DFT results

r2SCAN run on Ru_i in amorphous In2O3, charge -1, mean over cells' lowest sites (remark: this method missed its lab check; a learned potential made the glass; charge or spin leaves the guest in some cells) finished: separation of the ruthenium atom from its closest neighbor = 2.05 Å
binary-encounter-Bethe (BEB) theory on Hartree-Fock orbitals with an ωB97M-V threshold run on gaseous GaH2(OtBu), name: (tert-butoxo)dihydridogallium (remark: not checked against measurements) finished: total ionisation cross section σ_ion for 10 eV electrons = 0.0242 Å², total ionisation cross section σ_ion for 12 eV electrons = 0.300 Å², total ionisation cross section σ_ion for 15 eV electrons = 1.45 Å², total ionisation cross section σ_ion for 20 eV electrons = 4.78 Å², total ionisation cross section σ_ion for 30 eV electrons = 9.84 Å², total ionisation cross section σ_ion for 50 eV electrons = 14.3 Å²
r2SCAN + Boltzmann transport run on Al-terminated θ-CuAl2(110) with 4.3 O atoms per nm², deposited at random and annealed, mean of 2 samples, cut with its top layer 1.35 Å above the next (Al) layer, termination variant 1, 163 Å² surface cell (remark: this method missed its lab check on pure metals) finished: surface diffuseness 1 − p (0 = fully specular) = 0.863, resistivity increase due to surface scattering times film thickness, per surface, for thick films, averaged over the direction of current flow = 11.30 μΩ cm nm, Δρ·d per surface, thick-film limit, I ∥ [001] = 10.37 μΩ cm nm, Δρ·d per surface, thick-film limit, I ∥ [1-10] = 12.23 μΩ cm nm
r2SCAN+rVV10 run on amorphous ZrSiO4, reaction Si-O + H2O → Si-OH + H-O of one molecule with one Si-O bond, at one 1.67 Å bond picked as typical, with the attacked Si bonded to 4 O, and the leaving O to 1 Si and 2 Zr at angles of 126° and 129° to the bond (remark: this method missed its lab check on reaction energies; a learned potential made the glass; other bonds change too; the search is unsure in glasses with a metal; the attacked bond doesn't fully break) finished: reaction free energy ΔG (T = 25 °C, p = 1 bar for each gas) = 0.62 eV, reaction free energy ΔG (T = 400 °C, p = 1 bar for each gas) = 1.25 eV, reaction free energy ΔG (T = 900 °C, p = 1 bar for each gas) = 2.06 eV
a mean-field microkinetic model on rev-vdW-DF2 (worse than guessing on published processes) run on RuCp2–O3–H2 thermal Ru ALD process on Ru(10-15), doses: 10 Pa for 2 s then 100 Pa for 10 s then 100 Pa for 10 s, with 5 s purges (remark: this model missed its lab check; every site acts as a step edge in the model; the precursor already loosens a ligand as it lands; the model has no sink for the precursor's carbon, so any that stays limits growth; self-limited growth) finished: net per-cycle Ru growth at 200 °C = 1.7 atoms/nm², net per-cycle Ru growth at 300 °C = 1.8 atoms/nm², net per-cycle Ru growth at 400 °C = 1.7 atoms/nm²
r2SCAN+rVV10 run on vacuum-separated Hf0.5Zr0.5O2 (101) slab containing 12 cation layers and constructed from the monoclinic structure (space group P21/c), Hf and Zr in alternate planes, bare (remark: not checked against measurements) finished: average surface M–O_2c bond length = 1.99 Å, average Bader charge of surface O_2c = -1.26 e, average surface M–O_3c bond length = 2.12 Å, average Bader charge of surface O_3c = -1.32 e, average surface M–O_4c bond length = 2.19 Å, average Bader charge of surface O_4c = -1.36 e
transition-state theory on r2SCAN+rVV10 run on clean (001) surface of C54-TiSi2, MoO2Cl2 adsorbed, 1.57 nm² cell, gas at 10 Pa (remark: not checked against measurements; the slab has a lower form) finished: base-10 logarithm of the equilibrium fractional coverage of the intact adsorbate at 250 °C, without reactions = 0.0
PBE0-D3(BJ) on r2SCAN+rVV10 geometries run on glassy Si3N4, reaction Si-N + NH3 → Si-NH2 + H-N of one molecule with one Si-N bond, at one 1.65 Å bond picked for a low transition state and for a low product, with the attacked Si bonded to 4 N, and the leaving N to 3 Si at angles of 118° and 132° to the bond (remark: the same calculation in r2SCAN+rVV10 missed its lab check on reaction energies; a learned potential made the glass; the attacked bond doesn't fully break) finished: reaction energy relative to the gas-phase molecule and the pristine glass (negative = exothermic) = -0.48 eV
r2SCAN+rVV10 run on amorphous Al2O3, reaction Al-O + H2O → Al-OH + H-O of one molecule with one Al-O bond, at one 1.78 Å bond picked as typical, with the attacked Al bonded to 5 O, and the leaving O to 3 Al at angles of 129° and 136° to the bond, with the molecule beside it, before it reacts (remark: a learned potential made the glass; other bonds change too) finished: distance between the attacked Al and the leaving O = 1.82 Å, distance between the attacked Al and the O of the molecule = 3.19 Å, separation of the migrating hydrogen from the molecule-derived oxygen = 0.97 Å, r(leaving O···transferred H) = 3.22 Å
scalar-relativistic CCSD(T) run on isolated system of one neutral antimony atom and one neutral iodine atom, lowest electronic state found, head-on collision, by centre-of-mass energy (remark: not checked against measurements) finished: distance of closest approach at 1 eV = 2.149 Å, distance of closest approach at 3 eV = 2.049 Å, distance of closest approach at 10 eV = 1.852 Å, distance of closest approach at 30 eV = 1.599 Å, distance of closest approach at 100 eV = 1.282 Å, distance of closest approach at 300 eV = 1.014 Å
DD-PBE0 on HSE06 geometries run on wurtzite gallium mononitride, defect pair of Al incorporated on the Ga sublattice and a Ga vacancy defect, charge -2, spin 1/2, about C1 symmetry, nucleus: Ga with 4 N at 1.92 to 1.97 Å, 1.92 Å from the atom with the most spin (remark: the isotropic part lacks core polarization) finished: Fermi contact term for ⁶⁹Ga = -97.4 MHz, anisotropic part (A∥ − a_iso)/2 of the ⁶⁹Ga hyperfine interaction = 1.01 MHz
PBE0-D3(BJ)//ωB97X-D3(BJ) run on gas-phase reaction MoOF4 + SiH(OSiH3)3 → MoH(OSi(OSiH3)3)F4, second reactant: a molecular model of a hydride; surface modeled: silica (remark: not checked against measurements) finished: enthalpy change of the reaction at 298 K = 2.9 kJ/mol
transition-state theory on ωB97M-V//r2SCAN+rVV10 run on methyl-terminated amorphous SiO2 with residual OH (2.8 Si-CH3 and 1.4 OH per nm²), a model of SiOCH, reaction acetone → C3H6O(CH3)* (in which the surface's Si-C bond parts, with what it took from the surface in brackets), 1.45 nm² cell, gas at 10 Pa (remark: r2SCAN+rVV10 missed its lab check on sticking probabilities; one patch of a glass that a learned potential made; the slab may have a lower form; with estimated vibrations) finished: decadic logarithm of the rate coefficient in s⁻¹ for reaction out of the adsorbed state at 250 °C = -18.3
ωB97M-V/SMD//B3LYP-D4 with 12 explicit outer waters run on [Ta(C4H4O6)(OH)3(H2O)](aq), octahedral, singlet, ligand bound by 1 alcohol O and 1 carboxyl O, protonated at alcohol O and carboxyl O; ligand, in any protonation state: L-tartrate finished: Σq_IAO(outer H2O) = 0.13 e
r2SCAN+rVV10 run on adsorbate-free Rh (111) facet, surface Rh atom (bonded to 9 Rh, and to N of the adsorbate; 0.3 Å above the adsorbate-free surface's top heavy atom; one of 3 alike) beside intact adsorbed ZrCp(NMe2)3, coverage 1.01 per nm² finished: shortest Rh–Rh bond length = 2.67 Å, Rh-Rh bond length (max) = 2.84 Å, d(Rh–N_ads) = 2.14 Å
r2SCAN run on a-In–Ga–Zn–O with cation ratio In:Ga:Zn = 4:1:1, O atom (neighbours In at 2.06 Å (which has 5 O), In at 2.08 Å (6 O), In at 2.12 Å (6 O); 2.97 Å from the defect) at an O vacancy holding one H (charge -1; as H on metal; the missing O was bonded to 3 In and 1 Zn; nearest metals Zn at 1.6 Å, In at 2.1 Å, In at 2.2 Å, In at 3.6 Å and In at 3.7 Å) (remark: such values missed their lab check; a learned potential made the glass; it may ionize in a larger cell; metals trap two of the electrons, and in HSE06 such forms are almost never as stable as charge +1; includes a lasting rearrangement of the glass) finished: C_Q(¹⁷O) = 3.84 MHz, electric-field-gradient (EFG) asymmetry η = 0.82